{"compound": "orthorhombic MoIr2", "space_group": "Pnma", "system": "point defect Ag_Ir (site 2 of 2), 1 of 16 replaced", "method": "HSE06 hybrid DFT", "electronic DOS in a window of about ±0.4 eV centered on the Fermi energy [states/eV per atom]": 0.449}
{"compound": "orthorhombic ScGe2", "space_group": "Cmcm", "method": "DFT-LDA", "remark": "doubtful", "electronic DOS in a window of about ±0.4 eV centered on the Fermi energy [states/eV per atom]": 0.416}
{"compound": "tetragonal TaNi14Zn", "space_group": "P4/mmm", "system": "point defect Ta_Ni⁰ (site 2 of 5), cell size N_atoms = 32", "method": "DFT (PBEsol)", "electronic DOS in a window of about ±0.4 eV centered on the Fermi energy [states/eV per atom]": 1.234, "spin polarization near the Fermi level [%]": -28.25, "largest local spin magnetic moment μ_spin [μ_B]": 0.695}
{"compound": "rhombohedral TiTa3RuCo7", "space_group": "R3m", "method": "r2SCAN meta-GGA", "electronic DOS in a window of about ±0.4 eV centered on the Fermi energy [states/eV per atom]": 1.016, "spin polarization near the Fermi level [%]": -6.22, "largest local spin magnetic moment μ_spin [μ_B]": 1.584}
{"compound": "hexagonal Zr4C3Si", "space_group": "P63/mmc", "system": "point defect V_Si⁰, cell size N_atoms = 64", "method": "r2SCAN meta-GGA", "remark": "doubtful", "electronic DOS in a window of about ±0.4 eV centered on the Fermi energy [states/eV per atom]": 0.234}
{"compound": "Pd2Ag5", "space_group": "P-1", "method": "BEEF-vdW", "electronic DOS in a window of about ±0.4 eV centered on the Fermi energy [states/eV per atom]": 0.280}
{"compound": "BaSr5Mg4", "space_group": "P4/mmm", "method": "DFT (PBEsol)", "electronic DOS in a window of about ±0.4 eV centered on the Fermi energy [states/eV per atom]": 1.052}
{"compound": "orthorhombic Mg2Rh3Si", "space_group": "Cmmm", "method": "TASK", "electronic DOS in a window of about ±0.4 eV centered on the Fermi energy [states/eV per atom]": 0.218}
{"compound": "orthorhombic Co10Ni3Pt3", "space_group": "Imm2", "method": "N12", "electronic DOS in a window of about ±0.4 eV centered on the Fermi energy [states/eV per atom]": 1.190, "spin polarization near the Fermi level [%]": -64.21, "largest local spin magnetic moment μ_spin [μ_B]": 1.669}
{"compound": "orthorhombic Ta4NbMo3", "space_group": "Pmmm", "system": "point defect V_Ta⁰ (next to 6 Mo, 2 Nb and 6 Ta), cell size N_atoms = 32", "method": "r2SCAN meta-GGA", "electronic DOS in a window of about ±0.4 eV centered on the Fermi energy [states/eV per atom]": 0.907}
{"compound": "trigonal Mg2Y3In", "space_group": "P-3m1", "method": "DFT (PBEsol)", "electronic DOS in a window of about ±0.4 eV centered on the Fermi energy [states/eV per atom]": 0.866}
{"compound": "hexagonal Zr6GaBi2", "space_group": "P-62m", "method": "r2SCAN+SOC", "electronic DOS in a window of about ±0.4 eV centered on the Fermi energy [states/eV per atom]": 0.426}
{"compound": "trigonal Ta4TiRu7", "space_group": "P3m1", "method": "DFT (PBEsol)", "electronic DOS in a window of about ±0.4 eV centered on the Fermi energy [states/eV per atom]": 1.088}
{"compound": "orthorhombic MgAgLa4HgSn", "space_group": "Pmmm", "method": "r2SCAN+D3(BJ)", "electronic DOS in a window of about ±0.4 eV centered on the Fermi energy [states/eV per atom]": 0.891}
{"compound": "hexagonal LaZnSi", "space_group": "P-6m2", "system": "point defect Li_Zn, 1 of 8 replaced", "method": "OFR2", "electronic DOS in a window of about ±0.4 eV centered on the Fermi energy [states/eV per atom]": 0.627}
{"compound": "Ba2AuSb", "space_group": "P4/mmm", "method": "WC", "electronic DOS in a window of about ±0.4 eV centered on the Fermi energy [states/eV per atom]": 0.395}
{"compound": "Bi2Te3-type In2Te3", "system": "point defect Au_In, 25% Au substitution", "method": "DFT (PBEsol)", "electronic DOS in a window of about ±0.4 eV centered on the Fermi energy [states/eV per atom]": 0.412}
{"compound": "BaCaZnIn", "space_group": "F-43m", "method": "HSE06 hybrid DFT", "electronic DOS in a window of about ±0.4 eV centered on the Fermi energy [states/eV per atom]": 0.624}
{"compound": "Sr2Pt3Ga4Sn", "space_group": "P-4m2", "method": "DFT (PBEsol)", "electronic DOS in a window of about ±0.4 eV centered on the Fermi energy [states/eV per atom]": 0.462}
{"compound": "Ba2LaAu", "space_group": "P4mm", "method": "vdW-DF3-opt1", "electronic DOS in a window of about ±0.4 eV centered on the Fermi energy [states/eV per atom]": 1.309}
{"compound": "orthorhombic HfSnZnN", "space_group": "Cmcm", "method": "DFT (PBEsol)", "electronic DOS in a window of about ±0.4 eV centered on the Fermi energy [states/eV per atom]": 0.275, "arithmetic mean of the Voigt and Reuss shear moduli [GPa]": 24.65, "Young's modulus E in the Hill approximation [GPa]": 65.45, "highest Γ-point phonon frequency of the simulation cell [cm-1]": 561.6, "polycrystalline Poisson's ratio ν (Hill average)": 0.327, "longitudinal wave speed c_L in a polycrystal [km s⁻¹]": 3.325}
{"compound": "trigonal MoCrC2", "space_group": "P-3m1", "method": "vdW-DF3-opt1", "electronic DOS in a window of about ±0.4 eV centered on the Fermi energy [states/eV per atom]": 0.506}
{"compound": "Mo2V2S7Se", "space_group": "P1", "system": "Bi substituting for Mo (next to 5 S and 1 Se), 1 in 4", "method": "HSE06+D3(BJ)", "remark": "doubtful: the cells may differ in a second way, such as a distortion that only some of them made, so their differences needn't come from the stated change", "electronic DOS in a window of about ±0.4 eV centered on the Fermi energy [states/eV per atom]": 0.230}
{"compound": "tetragonal La4InTe3", "space_group": "I4/mmm", "system": "point defect V_Te⁰ (site 1 of 2), cell size N_atoms = 32", "method": "DFT (PBEsol)", "electronic DOS in a window of about ±0.4 eV centered on the Fermi energy [states/eV per atom]": 0.612}
{"compound": "tetragonal TiTaCu2Ge4", "space_group": "P4mm", "system": "point defect V_Ta⁰, cell size N_atoms = 32", "method": "DFT (PBEsol)", "electronic DOS in a window of about ±0.4 eV centered on the Fermi energy [states/eV per atom]": 0.381}
{"compound": "trigonal La2Zn3Al6", "space_group": "P31m", "system": "point defect Zr_La, 1 of 6 replaced", "method": "r2SCAN meta-GGA", "electronic DOS in a window of about ±0.4 eV centered on the Fermi energy [states/eV per atom]": 0.252}
{"compound": "monoclinic Ti3Co2Pd2As4", "space_group": "Pm", "system": "point defect V_Co⁰ (11-fold site), cell size N_atoms = 33", "method": "r2SCAN meta-GGA", "electronic DOS in a window of about ±0.4 eV centered on the Fermi energy [states/eV per atom]": 0.557}
{"compound": "monoclinic Zr3FeSi3", "space_group": "C2/m", "system": "point defect Ge_Si (next to 3 Fe), 1 of 18 replaced", "method": "HSEsol", "electronic DOS in a window of about ±0.4 eV centered on the Fermi energy [states/eV per atom]": 0.315}
{"compound": "hexagonal Y2RuFe3", "space_group": "P63/mmc", "system": "point defect Hf_Y, 1 of 12 replaced", "method": "vdW-DF2", "electronic DOS in a window of about ±0.4 eV centered on the Fermi energy [states/eV per atom]": 1.125, "spin polarization near the Fermi level [%]": -18.94, "net magnetic moment of the simulation cell (spin only) [μ_B]": 23.13, "largest local spin magnetic moment μ_spin [μ_B]": 1.588}
{"compound": "trigonal Au4In3Sb3", "space_group": "P3m1", "method": "DFT (PBEsol)", "electronic DOS in a window of about ±0.4 eV centered on the Fermi energy [states/eV per atom]": 0.397}
{"compound": "hexagonal Zr2RuGa3", "space_group": "P63/mmc", "method": "DFT (PBEsol)", "electronic DOS in a window of about ±0.4 eV centered on the Fermi energy [states/eV per atom]": 0.728, "arithmetic mean of the Voigt and Reuss shear moduli [GPa]": 82.43, "Young's modulus E in the Hill approximation [GPa]": 209.7, "elastic tensor component C11 [GPa]": 240.8, "elastic tensor component C12 [GPa]": 102.0, "elastic tensor component C13 [GPa]": 101.6}
{"compound": "tetragonal CoPtNi2Si2", "space_group": "P4mm", "method": "r2SCAN meta-GGA", "electronic DOS in a window of about ±0.4 eV centered on the Fermi energy [states/eV per atom]": 0.657}